When HfTiCo2Sb2 (Pm) is calculated with r²SCAN, the splitting of the top two valence bands is 0.00 eV.
We ran r2SCAN with spin–orbit coupling on the strontium tin fluoride Sr2SnF8 (Cm) and found that its energy separation of the spin-split valence bands is 2 meV and its spin splitting of the conduction band is 0.00 meV.
When SrAg2Sn2 intermetallic (P4/nmm) is calculated with r²SCAN, the ε′(633 nm) is -5.8 and the ε_2 at 633 nm is 6.7.
When Mg7Ag3 intermetallic (C2/m) is calculated with r²SCAN, the nearest-neighbour bond length d(Mg–Ag) is 2.76 Å.
When the silver copper chloride AgCuCl4 (C2/c) is calculated with r2SCAN+U+rVV10, the Ag 4d electron count per atom (filled states) is 9.5, the DOS-weighted average of E − E_VBM over occupied Ag 4d states is -3.33 eV, the Cu 3d electron count per atom (filled states) is 9.3, the DOS-weighted average of E − E_VBM over occupied Cu 3d states is -3.85 eV, the Cl 3p electron count per atom (filled states) is 5.5 and the DOS-weighted average of E − E_VBM over occupied Cl 3p states is -2.62 eV.
When r-boron nitride is calculated with r2SCAN+rVV10 shifted to the HSE06 gap, the ordinary refractive index at 589 nm is 2.10 and the n_c(589 nm) is 1.70. Experiment gives BN (hexagonal (h-BN), P63/mmc) a refractive index of 2.1 (in the basal plane). Experiment gives BN (phase not stated) a refractive index of 2.05 (along c, at 540-3540 GHz).
We ran r²SCAN on the potassium niobium hydride K2NbH6 (P-62m) and found that its ΔE_f is -0.2 eV atom⁻¹.
We ran r2SCAN+rVV10 on MnH2C6O4S (C2/c) and found that its Mn 3d electron count per atom (filled states) is 5.2, its DOS-weighted average of E − E_VBM over occupied Mn 3d states is -1.70 eV, its H 1s electron count per atom (filled states) is 0.7, its DOS-weighted average of E − E_VBM over occupied H 1s states is -7.77 eV, its C 2p electron count per atom (filled states) is 2.4 and its DOS-weighted average of E − E_VBM over occupied C 2p states is -6.27 eV.